formula; space group; system; functional; result
tetragonal ordered Al0.5Ga0.5N; No. 115; 3 + 3 superlattice; PBEsol; mean atomic volume 10.9 Å³ per atom
TaS2; -; freestanding sheet, two layers, turned 180°, S over Ta; PBE+D3(BJ); "density of states N(E) averaged over approximately E_F ± 0.2 eV 0.745 states/eV per atom; adhesion energy between the two layers 0.502 J/m^2"